Calculated properties

r²SCAN predicts that Pt₂TiSi [#62] has a D_calc of 12.73 g/cc, an E_hull (compound itself excluded from the hull) of 79 meV/atom, a crystal binding energy relative to isolated atoms of 6.08 eV per atom and a DOS(EF) of 0.35 per eV per atom.
r²SCAN gives Y₁₅CrO₁₆(O₂)₈ [#8] a D_calc of 5.18 g/cc, an E_hull (compound itself excluded from the hull) of 73 meV/atom and a crystal binding energy relative to isolated atoms of 6.37 eV per atom.